Calculated properties

With optB88-vdW//r²SCAN+rVV10, we obtain for the reaction HfCp(OMe)3 → C8H13HfO3* + H* (by C-H scission; HfCp(OMe)3 = (cyclopentadienyl)trimethoxohafnium) at a full inhibitor layer of aniline (bound by aniline → C6H6N* + ½ H2; 2.7 per nm²), less one molecule per cell, on clean W(110) surface (1.48 nm² supercell) (remark: not checked against measurements; from a constrained structure, not a true saddle) an ETS relative to the separated reactants of -0.88 eV and a ΔETS, inhibited minus uninhibited surface, each at its best site of 1.56 eV.
Calculations on the reaction [C5H7O2]* + Ru(cymene)(chd) → [C5H7O2]Ru(cymene)* + chd (Ru(cymene)(chd) = (1,3-cyclohexadiene)(p-cymene)ruthenium) at a full inhibitor layer of acetylacetone (enol) (bound by Hacac → C5H7O2* + ½ H2; 3.4 per nm²) on clean TiN(100) (1.78 nm² supercell) with r²SCAN+rVV10 (remark: not checked against measurements; from a constrained structure, not a true saddle) yield an ETS relative to the separated reactants of 4.69 eV.
Calculations on the reaction Hf(NMe2)4 → HfC8H24N4(H)* (in which the surface's O-H bond parts, with what it took from the surface in brackets; Hf(NMe2)4 = tetrakis(dimethylamido)hafnium) at a full inhibitor layer of butanoic acid (bound by nPrCOOH + OH* → C4H7O2* + H2O; 5.0 per nm²) on amorphous HfO2 film surface with an areal OH density of 6.7/nm² (1.19 nm² supercell) with rev-vdW-DF2//r²SCAN+rVV10 (remark: not checked against measurements; a higher saddle may lie on the way; a surface atom is drawn up, over an unknown barrier; an unconfirmed saddle; one patch of a glass that a learned potential made) yield an ETS relative to the separated reactants of 2.58 eV and an ETS − EIS, with the adsorbed state as initial state (IS) of 3.20 eV.
With optB88-vdW//r²SCAN+rVV10, we obtain for the reaction Ru(EtCp)2 → C14H17Ru* + H* (by C-H scission; Ru(EtCp)2 = bis(ethylcyclopentadienyl)ruthenium) at a full inhibitor layer of CF3C2H4SH (bound by CF3C2H4SH → C3H4SF3* + ½ H2; 5.7 per nm²), less one molecule per cell, on bare Ru(0001) (1.57 nm² cell) (remark: not checked against measurements; the reference layer relaxed to a lower form) an ETS relative to the separated reactants of 0.98 eV, an ETS − EIS, with the adsorbed state as initial state (IS) of 1.94 eV, a ΔETS, inhibited minus uninhibited surface, each at its best site of 2.66 eV and an energy change of reaction from isolated reactants to adsorbed products of 0.55 eV.
With rev-vdW-DF2//r²SCAN+rVV10, we obtain for the reaction HfCp(NMe2)3 → Hf(C5H5)(NMe2)2* + NMe2* (HfCp(NMe2)3 = (cyclopentadienyl)tris(dimethylamido)hafnium) at a full inhibitor layer of isopropanol (bound by iPrOH → C3H7O* + ½ H2; 3.4 per nm²), less one molecule per cell, on clean Cu(111) surface (1.48 nm² supercell) (remark: not checked against measurements; a lower path may exist; the inhibitors move aside, over an unknown barrier) an ETS relative to the separated reactants of 1.56 eV, an ETS − EIS, with the adsorbed state as initial state (IS) of 2.49 eV and a ΔETS, inhibited minus uninhibited surface, each at its best site of 1.75 eV.
Calculations on the reaction O-H* + Ru(EtCp)2 → O-Ru(EtCp)* + EtCpH (Ru(EtCp)2 = bis(ethylcyclopentadienyl)ruthenium) at a full inhibitor layer of benzoic acid (bound by PhCOOH + OH* → C7H5O2* + H2O; 3.4 per nm²), less one molecule per cell, on amorphous SiO2 film surface with an areal OH density of 4.1/nm² (1.45 nm² supercell) with HSE06-D3(BJ)//r²SCAN+rVV10 (remark: not checked against measurements; one patch of a glass that a learned potential made; the slab has a lower form) yield an ETS relative to the separated reactants of 2.84 eV, an ETS − EIS, with the adsorbed state as initial state (IS) of 4.10 eV, an energy change of reaction from isolated reactants to adsorbed products of 2.16 eV and a reaction energy to the fully separated products, referenced to the separated reactants of 2.39 eV.